First-principles data

alpha-quartz SiO2 [P3221], interstitial helium (He_{i}) diffusion, path: the lowest for long-range travel along one line, charge 0 by HSE (remark: an unconfirmed saddle; not checked against measurements) -> lowest principal value of the saddle's elastic dipole less the ground state's orientation average (positive if it expands the crystal) -1.4 eV, middle principal value of the saddle's elastic dipole less the ground state's orientation average (positive if it expands the crystal) -0.3 eV, highest principal value of the saddle's elastic dipole less the ground state's orientation average (positive if it expands the crystal) 3.0 eV
amorphous InGaZnO4 (cooled at 270 K/ps), O atom (bonded to 3 In; 2.94 Å from the defect) at an O vacancy (charge +2; the missing O was bonded to 1 In, 1 Ga and 1 Zn; nearest metals Zn at 2.0 Å, In at 2.3 Å, Ga at 2.5 Å, Zn at 3.1 Å and In at 3.3 Å) by r²SCAN (remark: such values missed their lab check; a learned potential made the glass) -> quadrupole coupling C_Q of ¹⁷O 5.03 MHz, field-gradient asymmetry η 0.50